Q: What does WC give for Sn4GeSi3 [P3m1] (remark: doubtful: it includes the strain energy of another functional's geometry)?
A: The ΔHf is 0.20 eV per atom.

Task: estimate the r²SCAN result for HfCo5 [F-43m].
Answer: elastic constant C44 99.54 GPa, largest single-site spin moment (m_max) 1.878 Bohr magnetons, Poisson's ratio (Voigt–Reuss–Hill average) 0.336, aggregate compressional wave velocity VP 5.109 km/s, aggregate shear-wave velocity VS 2.542 km/s and Debye characteristic temperature from elastic data 366.1 K

Q: What does r²SCAN give for TaNi3 [P6_3/mmc]?
A: The compression modulus is 244 GPa.

Task: estimate the r²SCAN result for PtCu5 [Cmmm] (pressure: 5 GPa).
Answer: DOS near EF (about ±0.2 eV) 0.281 states/eV per atom, Voigt–Reuss–Hill shear modulus 66.66 GPa, Young's modulus (Voigt–Reuss–Hill average) 180.5 GPa, Poisson's ratio (Voigt–Reuss–Hill average) 0.354, aggregate compressional wave velocity VP 4.960 km/s and aggregate shear-wave velocity VS 2.359 km/s